DFT results

| crystal | space group | functional | result |
|---|---|---|---|
| BaScO2F | P4/mmm | r²SCAN | clamped-ion dielectric permittivity ε(∞) 3.87; lowest optical phonon frequency 47 cm^-1; maximum zone-center phonon frequency with LO-TO splitting 655 cm^-1; maximum principal refractive index n_max 2.00; maximum principal-axis Born charge Z* for Sc 4.72 e |
| LiZnVO4 | Cmcm | r²SCAN | clamped-ion dielectric permittivity ε(∞) 3.71; frequency of the lowest-lying optic mode at the zone centre 43 cm^-1; maximum zone-center phonon frequency with LO-TO splitting 941 cm^-1; lowest polar transverse optical phonon frequency ωTO 91 cm^-1; birefringence Δn at zero frequency 1.21 |
| NaTlS2 | No. 140 | r²SCAN | clamped-ion dielectric permittivity ε(∞) 6.43; lowest optical phonon frequency 21 cm^-1; maximum zone-center phonon frequency with LO-TO splitting 316 cm^-1; ν(Na) for oscillation in unison with its own images 98 cm^-1 |
| cotunnite-type CaCl2 | Pnma | r²SCAN | clamped-ion dielectric permittivity ε(∞) 3.24 |
| LiScO2 | I41/amd | r²SCAN | clamped-ion dielectric permittivity ε(∞) 3.94; lowest optical phonon frequency 149 cm^-1; maximum zone-center phonon frequency with LO-TO splitting 763 cm^-1; 1/ε∞ − 1/ε_0 0.211 |
| Na3ScBr6 | P-31c | r²SCAN | clamped-ion dielectric permittivity ε(∞) 2.98; lowest optical phonon frequency 32 cm^-1; maximum zone-center phonon frequency with LO-TO splitting 287 cm^-1; maximum principal refractive index n_max 1.74; maximum principal-axis Born charge Z* for Sc 3.46 e |
| Ca2YAgSe4 | No. 65 | r²SCAN | clamped-ion dielectric permittivity ε(∞) 6.33 |
| ScOBr | Pmmn | r²SCAN | clamped-ion dielectric permittivity ε(∞) 3.78 |
| LuIn6P7S28 | I-4 | r²SCAN | clamped-ion dielectric permittivity ε(∞) 5.26 |
| KNa2Ag3P2 | No. 166 | r²SCAN | clamped-ion dielectric permittivity ε(∞) 9.09; frequency of the lowest-lying optic mode at the zone centre 53 cm^-1; maximum zone-center phonon frequency with LO-TO splitting 351 cm^-1; mean wavenumber of the polar vibrational modes 96 cm^-1 |
| LiNbO3-type MgTiO3 | R3c | r²SCAN | clamped-ion dielectric permittivity ε(∞) 4.69; frequency of the lowest-lying optic mode at the zone centre 250 cm^-1; maximum zone-center phonon frequency with LO-TO splitting 834 cm^-1 |
| ScGaO3 | No. 160 | r²SCAN | clamped-ion dielectric permittivity ε(∞) 4.14; frequency of the lowest-lying optic mode at the zone centre 158 cm^-1; maximum zone-center phonon frequency with LO-TO splitting 720 cm^-1 |
| AgTaWO6 | Imm2 | r²SCAN | clamped-ion dielectric permittivity ε(∞) 4.93; lowest optical phonon frequency -145 cm^-1; maximum zone-center phonon frequency with LO-TO splitting 976 cm^-1 |
| Li4SeBr2 | No. 160 | r²SCAN | clamped-ion dielectric permittivity ε(∞) 3.28 |
| LiSbS2 | No. 166 | r²SCAN | clamped-ion dielectric permittivity ε(∞) 10.02; frequency of the lowest-lying optic mode at the zone centre -65 cm^-1; maximum zone-center phonon frequency with LO-TO splitting 340 cm^-1 |
| Li3Lu(BO3)2 | No. 147 | HSE06 | clamped-ion dielectric permittivity ε(∞) 2.76; frequency of the lowest-lying optic mode at the zone centre 94 cm^-1; maximum zone-center phonon frequency with LO-TO splitting 1404 cm^-1; mean wavenumber of the polar vibrational modes 128 cm^-1 |